First-principles data

[optB88-vdW//rev-vdW-DF2] Ir(acac)(CO)2 adsorbed on Ir(111) precovered with 5.0 C2H5 per nm², 1.61 nm² cell, acac: acetylacetonate (remark: a rough estimate, and no saddle): E_pen through the adlayer (relative to the gas phase) = 0.74 eV
[optB88-vdW//rev-vdW-DF2] AlCl3 on the Al/Ni-terminated (110) surface of NiAl at an initial CO coverage of 8.5 nm⁻², slab cell with a surface area of 0.94 nm² (remark: a rough estimate, and no saddle; the path's top lies elsewhere): E_pen through the adlayer (relative to the gas phase) = 0.48 eV